Computed values

At the r²SCAN level, Ba5LaPd4 intermetallic in C2/m shows a CIE L* of 71, an a* (CIELAB colour) of 1, a b* coordinate in CIELAB colour space of 6 and a chroma in the CIE L*a*b* colour space of 6.

At the r²SCAN level, MgSr4Si2N6 in Fddd shows an average volume of strontium atoms by Bader partitioning of 17.7 Å3, an average volume of magnesium atoms by Bader partitioning of 6.3 Å3, an average volume of silicon atoms by Bader partitioning of 3.4 Å3 and an average volume of nitrogen atoms by Bader partitioning of 19.4 Å3.

At the r²SCAN level, Zr5SiBi3 in P63/mcm shows an absorptive part of the interband relative permittivity at 3 eV of 15 and an absorptive part of the interband relative permittivity at 5 eV of 13.

At the r²SCAN level, MgZn3Sb3 in R-3 shows an elastic stiffness C11 of 69.6 GPa, an elastic stiffness C12 of 38.4 GPa, an elastic stiffness C13 of 25.6 GPa, an elastic stiffness C33 of 59.5 GPa, an elastic stiffness C44 of 16.0 GPa and an elastic stiffness C14 of 0.0 GPa.

According to r2SCAN+U, Cs3MoF8 in Cmc21 has an E_hull of 0.0 meV per atom and a mass per unit volume of 4.47 g/cc.

According to r²SCAN, vanadium chromium manganese silicide (VCrMnSi) in F-43m has a V 3d PDOS at EF (states/eV/V atom) of 0.25, a Cr 3d PDOS at EF (states/eV/Cr atom) of 0.89, a Mn 3d PDOS at EF (states/eV/Mn atom) of 0.82 and a Si 3p PDOS at EF (states/eV/Si atom) of 0.024.

According to r2SCAN+U, rubidium nickel palladium fluoride (Rb2Ni3PdF12) in R-3m has a per-atom electron population of the occupied Rb(4p) states of 6.0, an occupied Rb 4p band centre relative to the VBM of -9.04 eV, a per-atom electron population of the occupied Ni(3d) states of 8.1, an occupied Ni 3d band centre relative to the VBM of -2.14 eV, a per-atom electron population of the occupied Pd(4d) states of 7.6 and an occupied Pd 4d band centre relative to the VBM of -4.85 eV.

According to r²SCAN, ordered Ca3In0.5Ga0.5 in I4/mmm has a per-atom electron population of the occupied Ga(4p) states of 3.0 and a normalized first moment of the occupied Ga 4p projected density of states about EF of -1.36 eV.

At the r²SCAN level, Hf6CuSn2 intermetallic in P-62m shows a per-atom electron population of the occupied Hf(5d) states of 3.1, a normalized first moment of the occupied Hf 5d projected density of states about EF of -1.62 eV, a per-atom electron population of the occupied Cu(3d) states of 9.5, a normalized first moment of the occupied Cu 3d projected density of states about EF of -3.99 eV, a per-atom electron population of the occupied Sn(5s) states of 1.3 and a normalized first moment of the occupied Sn 5s projected density of states about EF of -8.02 eV.

According to r²SCAN, Y2Co in Pnma has a cell volume per atom of 23.4 A^3/atom.

At the r²SCAN level, Ho2Co3Si5 in C2/c shows a total moment (4f moments not included) of 0.69 μB per formula unit, a magnetization excluding 4f moments of 0.055 T and a degree of spin polarisation at the Fermi energy in per cent (4f moments omitted) of -3.

According to r²SCAN, Y3PdGa3 intermetallic in C2/m has a formation energy per atom of -0.83 eV atom⁻¹.